a-SiOC (9 at.% C, H-free, Si42C10O64 supercell), reaction Si-C + NH3 → Si-NH2 + H-C of one molecule with one Si-C bond, one site selected for low TS energy, d(Si–C) = 1.94 Å, attacked Si with 3 O and 1 C neighbors, leaving C with 4 Si, ∠Si–C–Si = 106°, 110°, 114° from the attacked bond / PBE0-D3(BJ) on r2SCAN+rVV10 geometries (remark: not checked against measurements; the glass is a bond-switching model) / pre-reactive complex energy relative to the separated reactants (free molecule and empty glass): -0.74 eV
the reaction CH3NHCH2* → CH3NHCH* + H* on Ru(0001) / harmonic transition-state theory on rev-vdW-DF2 (remark: this method missed its lab check on barriers) / log10 of the forward rate coefficient in s⁻¹ at 200 °C: 10.5 / log10 of the forward rate coefficient in s⁻¹ at 300 °C: 10.9 / log10 of the forward rate coefficient in s⁻¹ at 400 °C: 11.3 / log10 of the reverse rate coefficient in s⁻¹ per surface site at 300 °C, for unit coverages of the reacting species: 8.0
reaction MoHCp(CO)3(g) + 3/4 chd(g) → Mo(s) + 3/4 C6H6(g) + CpH(g) + 3/8 CH2CHCCH(g) + 3/2 CO2(g), chd: 1,3-cyclohexadiene / ωB97M-V with measured sublimation enthalpies (remark: this method missed its lab check) / ΔH_rxn(298 K): -0.72 eV
self-trapped holes (a peroxide at charge +2) in amorphous Ga-Zn oxide (Ga:Zn = 5:1), on atoms within a few Å of an O site at the top of the valence band, originally bonded to Ga at 1.90 Å, Ga at 1.90 Å, Zn at 2.07 Å, Ga at 2.29 Å, Fermi level at the conduction band minimum, against the perfect film / HISS (remark: a learned potential made the glass; not checked against measurements, and a related check on crystals missed; a single hole may be bound too weakly; one site in one model) / E_form, charge state +1: 3.39 eV
electron-attachment-induced fragmentation of vapor-phase HfClBr2 into HfBr2⁻ and neutral Cl / CCSD(T)//ωB97X-D3(BJ) (remark: not checked against measurements) / 0 K thermochemical threshold energy: 3.66 eV
neutral aqueous hydrolysis of SiH3–SnH3 (a cluster mimicking SiGeSn) at the Si–Sn bond, pure water, 3 explicit water molecules added, direct reaction, no adduct formed / DLPNO-CCSD(T)/CBS//B3LYP-D4 plus ωB97M-V/SMD solvation (remark: this method missed its lab check) / effective activation Gibbs energy at 25 °C (maximum rise above the lowest preceding minimum, reactants included): 84.9 kJ/mol / per-bond log10 TST rate (rate in s⁻¹) in water alone at T = 25 °C: -2.1
isolated slab with 3 metal-atom layers built from bulk antipolar Pbca HfO2 in the (100) orientation, hkl relative to a 10.0 Å × 5.2 Å × 5.0 Å cell, unpassivated / PBEsol on r2SCAN+rVV10 geometries (remark: not checked against measurements; it may have no barrier to the lower form; only metastable) / surface energy per unit area (mean of both faces): 2.26 J/m2 / ΔE_tot w.r.t. the bulk P21/c phase: 1279.3 meV per cation / size of the vacuum-level shift from one face to the other: 0.23 eV
polar orthorhombic (Pca21) ZrO2 with Ge on 6.25% of the cation sites, with the dopants filling adjacent cation planes in turn, normal to the polar phase's c axis, stress-free, Zr30Ge2O64 cell, single domain, axis 1 the long one and 3 along the polarization as counted from fluorite / hybrid DFT (HSE06) (remark: not checked against measurements) / piezoelectric tensor element e33: -1.48 C m⁻² / piezoelectric tensor element e31: -2.25 C m⁻² / piezoelectric tensor element e32: -2.22 C m⁻² / piezoelectric tensor element e15: -0.62 C m⁻² / piezoelectric tensor element e24: 0.77 C m⁻²